bare Ru(0001) surface, reaction Ru(dmbd)(CO)3 → C9H9O3Ru* + H* (by C-H scission; Ru(dmbd)(CO)3 = tricarbonyl(2,3-dimethylbutadiene)ruthenium) at a full inhibitor layer of acetic acid (bound by AcOH → C2H3O2* + ½ H2; 7.6 per nm²), less one molecule per cell,, simulation cell cross-section 1.57 nm²; r2SCAN+rVV10 (remark: not checked against measurements; a product has no bond to the surface, and might desorb); energy of the adsorbed products relative to the separated reactants: 0.54 eV
bare Pt(111) surface, reaction Ru(chd)(CO)3 → C9H7O3Ru* + H* (by C-H scission; Ru(chd)(CO)3 = tricarbonyl(1,3-cyclohexadiene)ruthenium), simulation cell cross-section 1.07 nm²; RPBE//r2SCAN+rVV10 (remark: not checked against measurements; its electronic state is in doubt; other bonds change too); reaction energy before product desorption, relative to the separated reactants, with the surface annealed: -0.32 eV
the reaction CCHCHCHC* → CHCHCHC* + C* on Si/Ti-terminated C54-TiSi2(131) (axes a < b < c); optB88-vdW//rev-vdW-DF2 (remark: not checked against measurements; the surface itself rearranges); reaction energy at infinite separation of the adsorbed species: 0.25 eV
H-transfer step from adsorbed CH$_2$CHCCH$_2$ to the Mo(110) surface, CH$_2$CHCCH$_2$* → CH$_2$CHCCH* + H*; rev-vdW-DF2 (remark: not checked against measurements); reaction energy at infinite separation of the adsorbed species: -0.73 eV
dissociation step *CHNH$_2$ → *NH$_2$ + *CH on the (111) facet of NiSi terminated by both Ni and Si; RPBE//rev-vdW-DF2 (remark: not checked against measurements); reaction energy at infinite separation of the adsorbed species: -0.59 eV
the reaction CoH(PF3)4* → CoH(PF3)3* + PF3* on Si-terminated CoSi2(111); rev-vdW-DF2 (remark: this method puts whole depositions too far uphill); reaction energy at infinite separation of the adsorbed species: -1.40 eV
reaction Al(CH3)(Cp)* → Al(CH3)* + (Cp)* on Al/Sc-terminated Al3Sc(111); r2SCAN+rVV10//rev-vdW-DF2 (remark: this method puts whole depositions too far uphill); reaction energy at infinite separation of the adsorbed species: -0.98 eV
surface reaction BH$_2$OCH(CH$_2$N(CH$_3$)$_2$)(CH$_3$)(ads) → BHOCH(CH$_2$N(CH$_3$)$_2$)(CH$_3$)(ads) + H(ads) on Ni(111); optB88-vdW//rev-vdW-DF2 (remark: not checked against measurements); reaction energy at infinite separation of the adsorbed species: -0.39 eV
surface reaction MoO$_2$Cl$_2$* + SiCl$_3$* ⟶ MoO$_2$Cl* + SiCl$_4$* on the Si-terminated tetragonal MoSi$_2$(112) slab; rev-vdW-DF2 (remark: this method puts whole depositions too far uphill; the surface itself rearranges); reaction energy at infinite separation of the adsorbed species: 0.40 eV
elementary step AlH(CH$_3$)Cl* → Al(CH$_3$)Cl* + H* at the Al/Ni-terminated (110) surface of NiAl; optB88-vdW//rev-vdW-DF2 (remark: this method puts whole depositions too far uphill); reaction energy at infinite separation of the adsorbed species: -0.06 eV
hydrogenated amorphous silicon carbide (SiC:H) with 42% H (modelled as Si40C44H60), reaction Si-Si + H2 → Si-H + H-Si of one molecule with one Si-Si bond, at one 2.41 Å bond picked as typical, with the attacked Si bonded to 3 C and 1 Si, and the leaving Si to 3 C and 1 Si at angles of 100°, 104° and 118° to the bond; PBE0-D3(BJ) on r2SCAN+rVV10 geometries (remark: the same calculation in r2SCAN+rVV10 missed its lab check on reaction energies; the glass is a bond-switching model); reaction energy relative to the gas-phase molecule and the pristine glass (negative = exothermic): 0.06 eV
dissociation of adsorbed AlH$_2$(N(CH$_3$)$_2$) into adsorbed AlH$_2$ and adsorbed N(CH$_3$)$_2$ on Al-terminated Al$_3$Ti(110); rev-vdW-DF2 (remark: this method puts whole depositions too far uphill); reaction energy at infinite separation of the adsorbed species: 0.29 eV